Within DFT (LDA), CoFeNi [I4mm, #107] is found to have a density of states within about 0.2 eV of the Fermi level of 1.208 states/eV per atom, a mean Fermi velocity of 2.559 10⁵ m/s, a spin polarisation near the Fermi level of -60.09 % and a largest spin moment on one atom of 2.354 μB.
AsGa6P2Sb3 [P3m1, #156] (uniaxial strain ∥ [0001]: +1.2%) was studied in DFT-PBEsol, where its energy relative to the unstrained cell equals 1.287 meV/atom and its uniaxial stress, positive in tension equals 1.392 GPa.
AsNb3P3Ta [Pmm2, #25] was studied in PET-OMat-S (machine-learned potential), where its bulk modulus equals 184 GPa.
Within DFT-PBEsol, CGaOY [R-3m, #166] is found to have an elastic constant C13 of 96.62 GPa, an elastic constant C33 of 252.7 GPa, an elastic constant C44 of 88.57 GPa, a Poisson's ratio (Hill average) of 0.242, a longitudinal speed of sound in a polycrystal of 7.064 km/s and a transverse speed of sound in a polycrystal of 4.123 km/s.